| Crystal | Space group | System | Method | Remark | Theoretical band gap [eV] |
|---|---|---|---|---|---|
| AsBa2BiCa2S | I4mm | keeping the Ba2Ca2SbBiS lattice | HSE06 | - | 1.11 |
| Ca2O12Pd2SeTe | C2 | - | r2SCAN+rVV10 | - | 2.12 |
| Ge2Cu3ZnO6 | P4mm | on the lattice of Ge2Sn3ZnO6 | r2SCAN+rVV10 | - | 0.00 |
| O4UY | P4/mmm | - | rVV10+U | doubtful | 0.00 |